DFT results

crystal	symmetry	case	functional	remark	result
interstitial Al in amorphous Al2SiO5	-	charge state q = +1, electron chemical potential at midgap, average over the cells' most stable sites	DFT (r2SCAN)	not checked against measurements; a learned potential made the glass	E_sol vs. bulk Al -0.53 eV
TaN	P-6m2	vanadium replacing Ta	PBEsol on r²SCAN geometries	not checked against measurements	solution energy of V relative to bulk V and bulk Ta 0.24 eV
HfN	Fm-3m	Y replacing Hf	optB86b-vdW on r²SCAN geometries	not checked against measurements	solution energy of Y relative to bulk Y and bulk Hf -0.09 eV
glassy As2Se3	-	one triplet O2 molecule, at the minimum-energy site of one simulation cell, centre 3.28 Å from the closest atom of the guest-free glass, closest contact O···Se = 3.31 Å	r²SCAN+rVV10	not checked against measurements; a learned potential made the glass; the search can miss sites where the gas takes an electron or reacts	energy of solution from the gas phase (negative if energetically favourable) -0.23 eV; zero-point vibrational energy (ZPVE) correction to the solution energy 0.02 eV
TiTaN2	I41/amd	Mn replacing N, alloy with ordered site occupancies	PBEsol on r²SCAN geometries	not checked against measurements	solution energy of Mn relative to bulk Mn and N2 6.40 eV
NiSi2	Fm-3m	Sc replacing Ni	DFT (r2SCAN)	not checked against measurements	solution energy of Sc relative to bulk Sc and bulk Ni 3.36 eV
Mo3Si	Pm-3n	interstitial Ir	DFT (r2SCAN)	not checked against measurements	E_sol(Ir) vs. bulk Ir 5.78 eV
Cu	Fm-3m	Be at a substitutional site	PBEsol on r²SCAN geometries	not checked against measurements	E_sol(Be) vs. bulk Be 0.01 eV
WSi2	I4/mmm	bound S–vacancy pair, with the vacancy on the W site,, S coordinated by 5 Si, vacancy formation energy included, S referenced to S2 gas and removed W to elemental W	PBEsol on rescaled r²SCAN geometries	not checked against measurements; vacancy energies converge slowly with the cell's size in this crystal	solution energy E_sol excluding zero-point energy 3.96 eV; ΔE_sol (with r2SCAN ZPE correction) 3.99 eV
ScAl	Pm-3m	Os replacing Sc, chemical potentials bounded by the elemental phases or spontaneous vacancy formation, competing compounds not considered	PBEsol on r²SCAN geometries	not checked against measurements	solution energy of Os under Sc-rich conditions, relative to bulk Os 1.25 eV; solution energy of Os under Al-rich conditions, relative to bulk Os 0.31 eV
interstitial Co in amorphous Sc2O3	-	charge state q = +2, electron chemical potential at midgap, average over the cells' most stable sites	PBEsol on r²SCAN geometries	not checked against measurements; a learned potential made the glass	E_sol vs. bulk Co 1.66 eV; solution energy relative to a free cobalt atom -4.16 eV
interstitial Nb in amorphous Ti35Al15N50	-	relaxation started from the biggest holes in the network, averaged over sites	DFT (r2SCAN)	not checked against measurements; a learned potential made the glass; an estimate, as the glass settled further at some sites	E_sol vs. bulk Nb 0.40 eV
Pd2Si	P-62m	In replacing Pd, most stable of the symmetry-inequivalent sites	PBEsol on r²SCAN geometries	not checked against measurements	solution energy of In relative to bulk In and bulk Pd 1.25 eV
Ni2Si	Pnma	Nb replacing Ni, most stable of the symmetry-inequivalent sites	DFT (r2SCAN)	not checked against measurements	solution energy of Nb relative to bulk Nb and bulk Ni 1.00 eV
NbN	P-6m2	interstitial Cd	PBEsol on r²SCAN geometries	not checked against measurements; a structure wasn't relaxed in its final electronic state; a lower, disordered structure isn't counted; it pushes an atom of Nb off its site	E_sol(Cd) vs. bulk Cd 13.83 eV
ZrC	Fm-3m	In on C's site	optB86b-vdW on r²SCAN geometries	not checked against measurements	solution energy of In relative to bulk In and diamond 5.57 eV